Simulation summary

Calculations on CrCu8 (I4/mmm) with GGA-PBEsol yield a transverse speed of sound in a polycrystal of 2.521 km/s and an elastic Debye temperature of 371.8 K. With optB88-vdW, we obtain for AlMg2NaSeS3 (Cm, monoclinic) a formation energy of -1.56 eV per atom. With r2SCAN+SOC, we obtain for neutral tin on the platinum site (site 2 of 5) in Sn3GaPt12 (P4/mmm, tetragonal) (relative to the pure elements, supercell of 32 atoms) (remark: doubtful: it includes the strain energy of another functional's geometry) a formation energy of 2.61 eV. Calculations on Rh substituting for Cu in BaCu2O2 (I41/amd) (1 in 12) with HSE yield a calculated gap between filled and empty levels of 1.485 eV, a net spin moment of the cell of 2 μB and a largest spin moment on one atom of 1.303 μB. With r²SCAN, we obtain for Ba4Sr4Ca5 (P-1) a lattice constant a of 6.080 Å, a lattice constant b of 11.18 Å and a lattice constant c of 11.18 Å. With GGA-PBEsol, we obtain for the (11-20) surface of MoW3Ta3 (R3m, rhombohedral) (4.5-Å-thick slab) a density of states within about 0.2 eV of the Fermi level of 1.097 states/eV per atom. With HSE, we obtain for cadmium replacing silver (14-fold site) in Ag3ScCa2 (P4/mmm, tetragonal) (substituted fraction x = 1/12) a density of states within about 0.4 eV of the Fermi level of 0.611 states/eV per atom. Calculations on neutral bismuth on the sulfur site in a sheet of Bi2S2Se (simulation box of 35 atoms) with r²SCAN (remark: doubtful) yield a work function of 6.18 eV. With HSE, we obtain for stannite Cu2HgGeS4 (I-42m) an onset of strong absorption (10 per μm) of 2.232 eV, a reflectance at 589 nm of 27.25 %, a refractive index at 589 nm of 3.131, an extinction coefficient at 589 nm of 0.388, a refractive index at 193 nm of 2.248 and an extinction coefficient at 193 nm of 1.498. Calculations on substitutional platinum in α-titanium (P63/mmc, hexagonal) (substituted fraction x = 1/36) with HSE yield a density of states within about 0.4 eV of the Fermi level of 0.731 states/eV per atom. With GGA-PBEsol, we obtain for the (0 0 1) surface of Al6Ta (I4/mmm, tetragonal) (14.3-Å-thick slab) a calculated band gap of 0.00 eV. Calculations on tantalum replacing iridium (13-fold site) in Ir3Si (I4/mcm, tetragonal) (substituted fraction x = 1/24) with HSE yield a substitution energy of -1.25 eV.